Within one-shot HSE06 on r2SCAN+rVV10 orbitals and geometries, a free-standing (101) film of 6 cation layers cut from anatase (I41/amd) TiO2 (2×1 cell, bare, doped with 1 Si for Ti per 39 Å² cell, dopants in the middle layers) (remark: not checked against measurements; the k-mesh can miss a band edge) is found to have an ionization energy averaged over both surfaces of 8.31 eV.